DFT results

Formula & Symmetry & Case & Functional & Remark & Result \\
\hline
SnGeSi$_{4}$O$_{12}$ & C2 & - & MACE-MPA-0+D3(BJ) (machine-learned potential) & - & B$_{0}$ 40 GPa \\
ZrV$_{2}$ & I4$_{1}$/amd & titanium atom occupying a zirconium lattice site, -1.2% biaxial strain in the (001) plane, 1/8 doping & DFT (PBEsol) & - & energy of substitution 0.1 eV \\
YbH$_{2}$ & Pnma & (001) slab, film thickness 9.8 Å & DFT (PBEsol) & - & specific surface energy 1.0 J m-2 \\
Bi2InSbTe3Se3 & Cm & sheet, 2 layers & HSE06@PBE & - & computed band-gap energy 0.7 eV \\
Th4AsP3 & Im-3m & - & DFT (PBEsol) & - & DOS within ~0.4 eV of E$_{F}$ 0.680 states/eV per atom; Voigt–Reuss–Hill shear modulus 50.27 GPa; modulus of elasticity (Hill average) 131.3 GPa; largest normal-mode wavenumber at the simulation cell's Brillouin-zone center 217.1 cm-1; alloy formation enthalpy from the Pm$\bar{3}$m parent compounds ThP and ThAs 9.387 meV/atom; Poisson's ratio ν$_{H}$ in the Hill approximation 0.306 \\
Ta$_{3}$NbP$_{4}$ & C2 & - & DFT (LDA) & doubtful: it includes the strain energy of another functional's geometry & E$_{f}$ -1.1 eV/atom \\
ScAlN$_{2}$ & P3m1 & (11$\bar{2}$0) slab, film thickness 8.3 Å & DFT (PBE) & - & EA 2.2 eV \\
GdCuAs$_{2}$ & P4/nmm & (100) slab, film thickness 7.9 Å & DFT (PBE) & - & net spin moment 1.7 μB/atom \\